DFT results

We ran DFT-r2SCAN on a N_S center (next to 1 Hg and 3 Zn) in HgSSeZn (space group No. 8) (1 in 9) and found that its lattice parameter a is 6.910 Å, its lattice parameter b is 3.991 Å, its c-axis lattice parameter is 20.58 Å, its average nearest-neighbor distance at the 4-coordinate dopant site is 2.042 Å and its change in average atomic volume is -3.094 %.

When a Zr_Y center in CuMg3RhY3Zn (space group No. 143) (1 in 9) is calculated with BEEF-vdW, the near-Fermi-level density of states (DOS, window half-width ≈ 0.4 eV) is 0.784 states/eV per atom.

When a V_Ru^× center in MoNb2Ru (space group No. 123) (32-atom cell, from the pure elements) is calculated with r²SCAN+SOC (remark: doubtful: it includes the strain energy of another functional's geometry), the defect formation enthalpy ΔHf is 2.84 eV.

We ran DFT-r2SCAN on Li substituting for Pb in alpha-PbO2 (space group Pbcn) (1 in 8) (remark: doubtful) and found that its energy of substitution is 3.84 eV.

We ran AM05 on the (101) surface of CaTaGe (space group P4/nmm) (10.8 Å film) (remark: doubtful: it includes the strain energy of another functional's geometry) and found that its surface formation energy is 1.85 J/m2.

When a P_S center in AgAl2LiS4 (space group No. 82) (1 in 16) is calculated with DFT-HSE06, the energy of substitution is 2.64 eV.

When a Cu_Pt center (next to 3 Al and 5 Ru) in Al4NiPt4Ru3 (space group No. 8) (1 in 12) is calculated with DFT-r2SCAN, the energy of substitution is 1.31 eV.

We ran rVV10 on a N_O center (1-fold site) in BaBrH5O3 (space group No. 129) (1 in 12) (remark: doubtful: this method may have relaxed the cell to another structure than the given one) and found that its energy of substitution is 5.13 eV.

We ran DFT-PBEsol on CoFe3Ta4V4 (space group No. 125) and found that its volume is 13.8 Å³/atom.

When a V_Pb^× center (next to 6 S) in Pb7S6Se (space group No. 148) (28-atom cell, from the pure elements) is calculated with DFT-PBEsol (remark: doubtful), the defect formation enthalpy ΔHf is 1.81 eV.

We ran DFT-r2SCAN on a Zr_Co^× center (site 4 of 4) in Co8NbZr3 (space group No. 8) (36-atom cell) and found that its maximum change in position of a host atom is 0.205 Å.

When the CuIr4RuW2 (11-20) surface (space group No. 156) (5.5 Å film) is calculated with r²SCAN+SOC (remark: doubtful: it includes the strain energy of another functional's geometry), the surface formation energy is 3.12 J/m2.

We ran PBEsol+DMFT on a H_N center in chromium(III) nitride (space group No. 139) (1 in 16) and found that its largest long-lived d-shell local moment in the paramagnetic state is 2.636 μB and its largest unscreened (instantaneous) d-shell local moment is 2.900 μB.

We ran r²SCAN+rVV10 on a Sc_V center in F5Li3OV (space group No. 1) (1 in 4) and found that its net spin magnetisation per cell is 2 μB and its max. atomic spin moment ms is 0.609 μB.

When the HgMg2Te4Zn (11-20) surface (space group No. 156) (4.5 Å film) is calculated with HSEsol, the conduction band minimum below the vacuum level is 3.12 eV.

We ran DFT-r2SCAN on an Ir_Pt center in CuAu-type NiPt (1 in 16) and found that its near-Fermi-level density of states (DOS, window half-width ≈ 0.4 eV) is 1.009 states/eV per atom, its spin polarization P close to the Fermi level is -55.92 %, its net spin magnetisation per cell is 21.61 μB and its max. atomic spin moment ms is 0.985 μB.

When Pd5SeSn (space group No. 123) is calculated with DFT (LDA), the near-Fermi-level density of states (DOS, window half-width ≈ 0.4 eV) is 0.585 states/eV per atom.

We ran HISS on La2Ru2Ir2AsP3 (space group C2) and found that its volume is 17.9 Å³/atom.

We ran BEEF-vdW on the Sn2SrTe3 (100) surface (space group No. 71) (9.1 Å film) and found that its conduction band minimum below the vacuum level is 3.39 eV.

When a B_In center (site 2 of 2) in Al3As6GaIn2 (space group No. 156) (1 in 8) is calculated with HISS, the calculated widest gap in the density of states around EF is 1.548 eV and the calculated E_gap (HOMO-LUMO) is 1.548 eV.

We ran DFT-PBEsol on the (110) surface of ScFeIrRh (space group F-43m) (6.5 Å film) and found that its average nearest-neighbor distance is 2.580 Å, its height difference between the highest and lowest nuclei in the film is 4.820 Å and its shortest interatomic distance is 2.503 Å.

We ran DFT-r2SCAN on the AlCaF6 (001) surface (space group No. 225) (4.0 Å film) and found that its WF is 9.32 eV.

We ran N12-SX on the CLiNS (010) surface (space group No. 62) (3.6 Å film) and found that its calculated Eg^dir is 5.853 eV.

When AuMnZn2 (space group No. 119) is calculated with PBEsol+DMFT, the largest long-lived d-shell local moment in the paramagnetic state is 3.310 μB and the largest unscreened (instantaneous) d-shell local moment is 3.461 μB.